DFT results

formula; space group; case; theory; result
orthorhombic SrZn2O3; Immm; Co_i; the study of a defect (r²SCAN, against HSE06's band edges); "defect's formation energy in mid-gap, under the growth that favours it 2.14 eV; interstitial's formation energy in mid-gap, from its element 2.14 eV"
baddeleyite-type tantalum oxynitride; -; Zr_Ta; the study of a defect (r²SCAN, against HSE06's band edges); defect's formation energy in mid-gap, under the growth that favours it 1.50 eV
stannite CZGS; -; Ta_Cu; the study of a defect (r²SCAN, against HSE06's band edges); defect's formation energy in mid-gap, under the growth that favours it 3.93 eV
monoclinic SnGe2O6; C2/c; C_i; the study of a defect (r²SCAN, against HSE06's band edges); "defect's formation energy in mid-gap, under the growth that favours it 2.30 eV; interstitial's formation energy in mid-gap, from its element 2.30 eV"